| Compound | Case | Method | Remark | Nuclear quadrupole coupling constant C_Q of ¹⁷O [MHz] |
|---|---|---|---|---|
| amorphous In-Zn oxide (In:Zn = 5:1) | O atom (bonded to 3 In and 1 Zn; 3.24 Å from the defect) at an O vacancy (charge +2; the missing O was bonded to 2 In and 1 Zn; nearest metals Zn at 2.3 Å, In at 2.3 Å, In at 2.5 Å, Zn at 3.0 Å and Zn at 3.1 Å) | HSE06 on r²SCAN geometries | such values missed their lab check; a learned potential made the glass | 2.70 |
| amorphous Ga-Zn-O with Ga:Zn = 1:2 | O atom (bonded to 2 Ga and 1 Zn; 2.32 Å from the defect) at interstitial H (charge -1; as a hydroxyl; nearest metals Ga at 2.3 Å, Zn at 2.4 Å, Ga at 2.6 Å, Ga at 2.7 Å and Zn at 2.8 Å) | LAK on r²SCAN geometries | such values missed their lab check; a learned potential made the glass; it may ionize in a larger cell; metals trap two of the electrons, and in HSE06 such forms are almost never as stable as charge +1 | 3.88 |
| amorphous In-Ga-O with In:Ga = 1:2 | O atom (bonded to 1 In and 2 Ga; 3.60 Å from the defect) at an O vacancy holding one H (charge -1; as H on metal; the missing O was bonded to 1 In and 2 Ga; nearest metals Ga at 1.5 Å, In at 1.6 Å, Ga at 2.3 Å, Ga at 3.3 Å and In at 3.4 Å) | HSE06 on r²SCAN geometries | such values missed their lab check; a learned potential made the glass; metals trap two of the electrons, and in HSE06 such forms are almost never as stable as charge +1 | 5.58 |
| amorphous In-Ga-O with In:Ga = 1:5 | O atom (bonded to 3 Ga; 3.68 Å from the defect) at an O vacancy with two H 4.2 and 7.2 Å away (charge +2; as one H on metal and a hydroxyl; the missing O was bonded to 3 Ga; the metals nearest to the vacant site are Ga at 1.9 Å, Ga at 2.2 Å, Ga at 2.3 Å, Ga at 3.0 Å and Ga at 3.0 Å) | LAK on r²SCAN geometries | such values missed their lab check; a learned potential made the glass | 3.84 |